DFT results

At the LAK on r²SCAN geometries level, an In atom (bonded to 6 O; 3.62 Å from the defect) at interstitial H (charge -1; as a hydroxyl; nearest metals Ga at 2.3 Å, Ga at 2.4 Å, Ga at 2.7 Å, Zn at 2.7 Å and Zn at 2.7 Å) in InGaZnO4 in the amorphous state (remark: such values missed their lab check, which had only other elements; a learned potential made the glass; the structure isn't a minimum in HSE06; it may ionize in a larger cell; metals trap two of the electrons, and in HSE06 such forms are almost never as stable as charge +1; includes a lasting rearrangement of the glass) shows a quadrupole coupling C_Q of ¹¹⁵In of -183 MHz.